Simulation summary

GGA-PBEsol gives LaPt2GeSn (space group Pmm2, No. 25) (uniaxial strain ε = +1.5% along [001]) a V/N of 20.7 A^3/atom.